{"formula": "GaAlAsSb", "sg": "#25", "xc": "GGA-PBE", "remark": "without LO-TO splitting", "maximum zone-center phonon frequency (no LO-TO splitting) [cm⁻¹]": 332}
{"formula": "CuPt-ordered Ga2PAs", "sg": "R3m", "xc": "GGA-PBEsol", "remark": "without LO-TO splitting", "maximum zone-center phonon frequency (no LO-TO splitting) [cm⁻¹]": 352}